{"compound": "F7PaTl3", "space_group": "Cm, monoclinic", "method": "r²SCAN", "modulus of the Pa atomic spin moment with SO coupling [Bohr magnetons]": 0.70, "total m_s (with SOC) [μB per formula unit]": 0.94}
{"compound": "ZrRhZn2", "space_group": "Pmmn", "method": "r²SCAN", "unscreened plasma energy of the conduction electrons [eV]": 4.11, "minimum Drude plasma frequency over polarization directions [eV]": 3.59, "energy of the lowest plasmon mode [eV]": 14.92, "solar absorptivity of the opaque material [%]": 46, "T_lum (film thickness 10 nm) [%]": 20, "spectral width of the hyperbolic regime [eV]": 0.00}
{"compound": "CrRb3S3", "space_group": "P-1, triclinic", "method": "r2SCAN+rVV10", "minimum chromium–sulfur bond distance d_min [Å]": 2.25, "minimum rubidium–sulfur bond distance d_min [Å]": 3.18}
{"compound": "Bi4La3Ni3", "space_group": "I-43d, cubic", "method": "HSE06", "calculated E_g [eV]": 0.00}
{"compound": "La2Pt2Y", "space_group": "P4/mbm, tetragonal", "method": "r²SCAN", "unscreened plasma energy of the conduction electrons [eV]": 2.83, "minimum Drude plasma frequency over polarization directions [eV]": 2.78, "energy of the lowest plasmon mode [eV]": 11.25, "−Re(ε)/Im(ε) at a wavelength of 633 nm": 0.48, "solar absorptivity of the opaque material [%]": 41, "T_lum (film thickness 10 nm) [%]": 37}
{"compound": "GaIrMgTi", "space_group": "F-43m, cubic", "method": "r²SCAN", "mean Mg Bader volume [Å3]": 5.0, "mean Ti Bader volume [Å3]": 10.1, "mean Ir Bader volume [Å3]": 27.7, "mean Ga Bader volume [Å3]": 18.1}
{"compound": "Ni5Pt4", "space_group": "C2/m, monoclinic", "method": "r²SCAN", "volume [Å³/atom]": 12.9}
{"compound": "N2SnTi4Zn", "space_group": "P-6m2, hexagonal", "method": "r²SCAN", "Drude plasma frequency [eV]": 3.25, "√⟨v_F²⟩ [×10⁵ m/s]": 3.15, "ρ_0 × λ [×10⁻¹⁶ Ω m²]": 16.3, "smallest principal plasma frequency [eV]": 1.95, "maximum Drude plasma frequency [eV]": 3.74, "ρ_0λ along the best axis [×10⁻¹⁶ Ω m²]": 12.8}
{"compound": "BaCFe", "space_group": "P4/nmm, tetragonal", "method": "r2SCAN + SOC", "magnetic anisotropy constant K [MJ/m³]": 0.56, "MCA energy [meV per magnetic atom]": 0.21}
{"compound": "ε-zirconium dihydride", "space_group": "I4/mmm, tetragonal", "method": "r²SCAN", "lightness in the CIE L*a*b* color space": 77, "CIELAB red-green coordinate a*": 0.00, "CIE 1976 b* coordinate": 5, "metric chroma C*_ab": 5}
{"compound": "NiP2RuSr", "space_group": "I-4m2, tetragonal", "method": "r²SCAN", "main component V_zz of the EFG tensor at Sr [×10²¹ V/m²]": -2.46, "strontium electric field gradient (EFG) asymmetry parameter": 0.00, "Sr quadrupolar coupling constant C_Q (absolute value) [MHz]": 18.1, "position of the highest-frequency peak in the strontium NQR spectrum [MHz]": 3.02, "main component V_zz of the EFG tensor at Ni [×10²¹ V/m²]": 0.04, "main component V_zz of the EFG tensor at Ru [×10²¹ V/m²]": -0.73}
{"compound": "ZrNbMn", "space_group": "I4mm", "method": "r²SCAN", "on-site magnetic moment m_Nb [Bohr magnetons]": -0.63, "on-site magnetic moment m_Mn [Bohr magnetons]": 3.28}
{"compound": "Ca2GaPt2Zn3", "space_group": "Cm, monoclinic", "method": "r²SCAN", "real part of the dielectric function at 633 nm": -12, "dielectric loss factor ε″ at 633 nm wavelength": 16}
{"compound": "Cl8Ga3Rb", "space_group": "C2/m, monoclinic", "method": "r2SCAN+rVV10 shifted to the HSE06 gap", "zero-frequency electronic refractive index": 1.72, "high-frequency dielectric constant ε_∞": 2.94, "refractive index at a wavelength of 589 nm": 1.75, "Δn (long-wavelength limit)": 0.038, "589 nm birefringence": 0.041, "V-number": 32}
{"compound": "FeGeNiRu", "space_group": "F-43m, cubic", "method": "r²SCAN", "saturation magnetization [T]": 0.93, "spin polarization P at the Fermi energy [%]": -57}
{"compound": "cobalt dioxide", "space_group": "C2/m, monoclinic", "method": "r2SCAN+U+rVV10", "electron effective mass m* [m_0]": 4.00}